Calculated properties

| Crystal | Space group | Functional | Result |
|---|---|---|---|
| MnPd<sub>2</sub>Ag | No. 123 | DFT (r2SCAN) | mean Bader charge on manganese atoms 0.86 e; mean Bader charge on palladium atoms -0.47 e; mean Bader charge on silver atoms 0.08 e |
| YbNiIn2 | Cmcm | DFT (r2SCAN) | mean Bader charge on ytterbium atoms 1.34 e; mean Bader charge on nickel atoms -0.82 e; mean Bader charge on indium atoms -0.26 e |
| Cs2PoOF4 | Cmcm | DFT (r2SCAN) | mean Bader charge on cesium atoms 0.92 e; mean Bader charge on polonium atoms 2.48 e; mean Bader charge on oxygen atoms -1.15 e; mean Bader charge on fluorine atoms -0.79 e |
| CaNi<sub>5</sub>In | No. 166 | DFT (r2SCAN) | mean Bader charge on calcium atoms 1.33 e; mean Bader charge on nickel atoms -0.32 e; mean Bader charge on indium atoms 0.26 e |
| C<sub>7</sub>H<sub>9</sub>CuIN | No. 15 | r²SCAN+rVV10 | mean Bader charge on nitrogen atoms -1.33 e; mean Bader charge on hydrogen atoms 0.05 e; mean Bader charge on copper atoms 0.46 e; mean Bader charge on carbon atoms 0.13 e; mean Bader charge on iodine atoms -0.47 e |
| Ca3RhCu | Pmmn | DFT (r2SCAN) | mean Bader charge on calcium atoms 1.24 e; mean Bader charge on rhodium atoms -2.24 e; mean Bader charge on copper atoms -1.47 e |
| iron tetrachloride | No. 65 | r²SCAN+U+rVV10 | mean Bader charge on iron atoms 1.64 e; mean Bader charge on chlorine atoms -0.41 e |
| delafossite NdCuO<sub>2</sub> | - | DFT (r2SCAN) | mean Bader charge on neodymium atoms 2.20 e; mean Bader charge on copper atoms 0.52 e; mean Bader charge on oxygen atoms -1.36 e |
| YSeS | P21/c | DFT (r2SCAN) | mean Bader charge on yttrium atoms 2.01 e; mean Bader charge on selenium atoms -0.64 e; mean Bader charge on sulfur atoms -1.37 e |
| Mg<sub>3</sub>Au<sub>4</sub>Al<sub>7</sub> | No. 12 | DFT (r2SCAN) | mean Bader charge on magnesium atoms 1.61 e; mean Bader charge on gold atoms -3.25 e; mean Bader charge on aluminum atoms 1.16 e |
| CaRu<sub>2</sub>AsP | No. 107 | DFT (r2SCAN) | mean Bader charge on calcium atoms 1.43 e; mean Bader charge on ruthenium atoms -0.28 e; mean Bader charge on arsenic atoms -0.40 e; mean Bader charge on phosphorus atoms -0.46 e |
| CuP<sub>2</sub>Se | No. 61 | r²SCAN+rVV10 | mean Bader charge on copper atoms 0.38 e; mean Bader charge on phosphorus atoms 0.01 e; mean Bader charge on selenium atoms -0.40 e |
| K<sub>3</sub>Sr<sub>2</sub>BiO<sub>6</sub> | No. 12 | DFT (r2SCAN) | mean Bader charge on potassium atoms 0.82 e; mean Bader charge on strontium atoms 1.57 e; mean Bader charge on bismuth atoms 2.44 e; mean Bader charge on oxygen atoms -1.34 e |
| LiHo<sub>4</sub>Ge<sub>4</sub> | No. 62 | DFT (r2SCAN) | mean Bader charge on lithium atoms 0.86 e; mean Bader charge on holmium atoms 1.49 e; mean Bader charge on germanium atoms -1.71 e |
| K2FeC4O4 | Fddd | DFT (r2SCAN) | mean Bader charge on potassium atoms 0.88 e; mean Bader charge on iron atoms 0.65 e; mean Bader charge on carbon atoms 0.69 e; mean Bader charge on oxygen atoms -1.30 e |
| Ag<sub>3</sub>PtF<sub>7</sub> | No. 8 | DFT (r2SCAN) | mean Bader charge on silver atoms 0.81 e; mean Bader charge on platinum atoms 1.99 e; mean Bader charge on fluorine atoms -0.63 e |
| MgMn<sub>2</sub>WO<sub>6</sub> | No. 14 | r²SCAN+U | mean Bader charge on magnesium atoms 1.77 e; mean Bader charge on manganese atoms 1.55 e; mean Bader charge on tungsten atoms 3.21 e; mean Bader charge on oxygen atoms -1.35 e |
| MgAg<sub>14</sub>Ge | No. 38 | DFT (r2SCAN) | mean Bader charge on magnesium atoms 1.58 e; mean Bader charge on silver atoms -0.09 e; mean Bader charge on germanium atoms -0.32 e |
| TaCoIrZn | No. 216 | DFT (r2SCAN) | mean Bader charge on tantalum atoms 1.45 e; mean Bader charge on cobalt atoms -0.16 e; mean Bader charge on iridium atoms -1.61 e; mean Bader charge on zinc atoms 0.32 e |
| AcHI | No. 166 | r²SCAN+rVV10 | mean Bader charge on actinium atoms 1.54 e; mean Bader charge on hydrogen atoms -0.82 e; mean Bader charge on iodine atoms -0.71 e |
| Au<sub>2</sub>ZrGe | No. 123 | DFT (r2SCAN) | mean Bader charge on gold atoms -0.55 e; mean Bader charge on zirconium atoms 1.66 e; mean Bader charge on germanium atoms -0.55 e |
| Cs<sub>3</sub>WCl<sub>2</sub>F<sub>6</sub> | No. 12 | r²SCAN+U | mean Bader charge on cesium atoms 0.90 e; mean Bader charge on tungsten atoms 3.19 e; mean Bader charge on chlorine atoms -0.85 e; mean Bader charge on fluorine atoms -0.70 e |
| bcc Fe | Im-3m | DFT (r2SCAN) | mean Bader charge on iron atoms 0.00 e |
| K4Ce3ScS8 | R-3m | r²SCAN+rVV10 | mean Bader charge on potassium atoms 0.80 e; mean Bader charge on cerium atoms 1.87 e; mean Bader charge on scandium atoms 1.91 e; mean Bader charge on sulfur atoms -1.34 e |